DFT results

Compound; Case; Method; Remark; log10(k/s⁻¹) from an intermediate at 25 °C; log10(k/s⁻¹) from an intermediate at 250 °C; log10(k/s⁻¹) from an intermediate at 600 °C
α-cristobalite SiO2(101) with 4.9 Q3 silanols per nm²; "etch step (*O)SiF3 + HF(g) + H2O(g) → *OH + H2O(g) + SiF4(g) (HF breaking the last Si-O back bond, with H2O as the proton's relay; once the site has reacted with 2 HF), surface unit cell of 1.63 nm²"; transition-state theory on rev-vdW-DF2//r2SCAN+rVV10; "r2SCAN+rVV10 missed its lab check on barriers; the products lie above the transition state; this method's largest rise lies between other states"; -0.9; 4.9; 8.0